First-principles data

| Compound | Space group | Theory | Result |
|---|---|---|---|
| NaCuTe | P4/nmm | HSE | calculated band-gap energy 1.64 eV |
| L12 NbZn3 | - | r²SCAN | r2SCAN electron-phonon resistivity at room temperature in the lowest-resistivity direction 11.73 μΩ cm; resistivity anisotropy ρ_max/ρ_min (r2SCAN) 1; resistivity due to phonon scattering at 77 K, calculated with Ziman's formula 1.61 μΩ cm; phonon-limited temperature coefficient of resistivity α (r2SCAN, 300 K) 0.37 % per K; τ_Drude (300 K, r2SCAN) 19.6 fs; unscreened plasma frequency ω_p from the r²SCAN functional 4.61 eV |
| RaBaZnN2 | C2/m | r²SCAN+rVV10 | theoretical density 7.73 g/cm^3; signed distance to the hull of all other phases (positive above) 216 meV atom⁻¹; cohesive energy of the solid 3.40 eV/atom |
| Li2PdPt | P-6m2 | optB86b-vdW | net magnetization 0.00 μB per atom |
| PdSBrCl | P-1 | r²SCAN+rVV10 | calculated Kane energy parameter of the lowest vertical band-to-band transition 0.24 eV |
| ZrZnInAl | Pmmm | r²SCAN | bulk resistivity at room temperature 7.7 μΩ cm |
| YAg2ScF12 | P-1 | r²SCAN+rVV10 | enthalpy of formation -2.75 eV/atom |
| Ni4P3S5 | R3 | r²SCAN | maximum on-site magnetic moment 0.81 μ_B; abs(P(E_F)) 28 %; energy of the lowest non-ferromagnetic order relative to the ferromagnetic state -28 meV per magnetic atom |
| Ti2W | P-3m1 | anisotropic Eliashberg theory in PBEsol | critical temperature within the anisotropic Migdal–Eliashberg formalism 12.5 K |
| SrGa2SiS6 | P1 | HSE | calculated band-gap energy 3.72 eV |
| NaLi2Sb | Fm-3m | r²SCAN with spin-orbit coupling | r2SCAN spin splitting at the conduction band minimum 0.000 meV; VBM spin splitting (r2SCAN) 0.000 meV; split-off energy Δ_0 at the VBM in r²SCAN 0.616 eV; r2SCAN k-linear spin-splitting coefficient at the CBM 0.00 eV Å; linear-in-k spin-splitting parameter of the valence band edge from r²SCAN 0.00 eV Å |
| ThNI | P4/nmm | rev-vdW-DF2 | mean atomic volume 25.9 Å3/atom |